r2SCAN with spin–orbit coupling predicts that MnCoRuGa [F-43m] has an orbital moments (spins along [1 −1 1], Mn) of 0.022 μB, an orbital moments (spins along [1 −1 1], Ga) of -0.002 μB, an orbital moments (spins along [110], Mn) of 0.023 μB and an orbital moments (spins along [110], Ga) of -0.001 μB.
r2SCAN with spin–orbit coupling gives Cr1 Ga1 Ni14 [P4/mmm, No. 123] an orbital moments (spins along c, Cr) of 0.003 μB and an orbital moments (spins along a, Cr) of 0.006 μB.
r2SCAN with spin–orbit coupling predicts that In2 Ni9 Y1 [R-3m, No. 166] has an orbital moments (spins along c, Y) of -0.004 μB.
r2SCAN with spin–orbit coupling gives Cr3 K1 Se3 [P6<sub>3</sub>/m, No. 176] an orbital moments (spins along c, Se) of 0.004 μB.
r2SCAN with spin–orbit coupling gives Co1 Cr1 Ni1 Rh1 [Pmmm, No. 47] an orbital moments (spins along a, Cr) of -0.009 μB, an orbital moments (spins along a, Rh) of 0.049 μB and an orbital moments (spins along c, Cr) of 0.006 μB.
r2SCAN with spin–orbit coupling gives Co1 Ga2 La1 [Cmmm, No. 65] an orbital moments (spins along [1 −2 0], Co) of 0.094 μB.
r2SCAN with spin–orbit coupling predicts that VNiPt2 [I4/mmm] has an orbital moments (spins along [1 −1 0], V) of 0.030 μB and an orbital moments (spins along [1 −1 0], Ni) of 0.001 μB.
r2SCAN with spin–orbit coupling predicts that Fe1 Mn1 V2 [P4/mmm, No. 123] has an orbital moments (spins along c, Mn) of 0.011 μB, an orbital moments (spins along c, Fe) of 0.044 μB, an orbital moments (spins along a, Mn) of 0.010 μB and an orbital moments (spins along a, Fe) of 0.044 μB.
r2SCAN with spin–orbit coupling gives Co1 Fe1 Ga1 Ge1 [F-43m, No. 216] an orbital moments (spins along c, Fe) of 0.030 μB and an orbital moments (spins along a, Fe) of 0.035 μB.
r2SCAN with spin–orbit coupling gives ZrFeZn4 [F-43m] an orbital moments (spins along [1 −1 1], Zr) of -0.023 μB, an orbital moments (spins along [1 −1 1], Fe) of 0.056 μB and an orbital moments (spins along [110], Fe) of 0.056 μB.
r2SCAN with spin–orbit coupling predicts that Fe4NiPt4 [I4/mmm] has an orbital moments (spins along c, Fe) of 0.067 μB, an orbital moments (spins along c, Ni) of 0.051 μB, an orbital moments (spins along c, Pt) of 0.085 μB, an orbital moments (spins along a, Fe) of 0.069 μB, an orbital moments (spins along a, Ni) of 0.017 μB and an orbital moments (spins along a, Pt) of 0.096 μB.
r2SCAN with spin–orbit coupling gives La2 S6 Ti1 V1 [P2<sub>1</sub>/c, No. 14] an orbital moments (spins along [1 0 0.97], Ti) of -0.006 μB, an orbital moments (spins along [1 0 0.97], V) of -0.027 μB, an orbital moments (spins along [1 0 −0.02], Ti) of 0.001 μB and an orbital moments (spins along [1 0 −0.02], V) of -0.025 μB.
r2SCAN with spin–orbit coupling gives V5Mn4Ir [P4/mmm] an orbital moments (spins along c, Ir) of 0.080 μB and an orbital moments (spins along a, Ir) of 0.085 μB.
r2SCAN with spin–orbit coupling gives Fe1 Se2 V1 [P-4m2, No. 115] an orbital moments (spins along c, Fe) of 0.060 μB, an orbital moments (spins along c, Se) of 0.002 μB, an orbital moments (spins along a, Fe) of 0.065 μB and an orbital moments (spins along a, Se) of 0.002 μB.
r2SCAN with spin–orbit coupling predicts that Fe4 Hf1 Ti1 [P-3m1, No. 164] has an orbital moments (spins along c, Hf) of -0.044 μB, an orbital moments (spins along a, Hf) of -0.037 μB and an orbital moments (spins along a, Ti) of -0.024 μB.
r2SCAN with spin–orbit coupling predicts that zinc-blende cobalt mononitride has an orbital moments (spins along a, Co) of 0.033 μB.